Calculated properties

When atomic Cl/W(110), clean surface (areal density of adsorbates: 0.88 nm⁻²) is calculated with r2SCAN+rVV10, the energy cost of deforming the surface to its adsorbed geometry is 0.10 eV, the interaction energy between the distorted adsorbate and distorted surface is -4.53 eV, the dispersion component of the adsorption energy from the nonlocal correlation functional is -0.20 eV, the ZPE change on adsorption is 0.03 eV and the ω$_{max}$ of the adsorbate (harmonic) is 271 1/cm.
When SiH2(NEt2)2 adsorbed on amorphous Al2O3 with 7.2 OH per nm² (coverage 0.45 × 10¹⁴ cm⁻², molecular state) is calculated with r2SCAN+rVV10 (remark: one small patch, and a learned potential made the glass; the surface is metastable, as it has a lower form), the energy cost of deforming the surface to its adsorbed geometry is 0.90 eV, the E$_{def}$(adsorbate) is 0.51 eV, the interaction energy between the distorted adsorbate and distorted surface is -2.72 eV and the dispersion component of the adsorption energy from the nonlocal correlation functional is -0.67 eV.
We ran r2SCAN+rVV10 on SiMe3Cl adsorbed on fluorinated rutile TiO2(110), with 5.2 terminal F and 5.2 bridging F per nm² (coverage 0.87 × 10¹⁴ cm⁻², molecular state) (remark: the surface is metastable, as it has a lower form) and found that its energy cost of deforming the surface to its adsorbed geometry is 0.01 eV, its E$_{def}$(adsorbate) is 0.00 eV, its interaction energy between the distorted adsorbate and distorted surface is -0.39 eV and its dispersion component of the adsorption energy from the nonlocal correlation functional is -0.28 eV.
We ran r2SCAN+rVV10 on Ga(tBu)3 adsorbed on bare Cu(111) (coverage 0.67 × 10¹⁴ cm⁻², molecular state) and found that its energy cost of deforming the surface to its adsorbed geometry is 0.00 eV, its E$_{def}$(adsorbate) is 0.10 eV, its interaction energy between the distorted adsorbate and distorted surface is -1.21 eV and its dispersion component of the adsorption energy from the nonlocal correlation functional is -0.83 eV.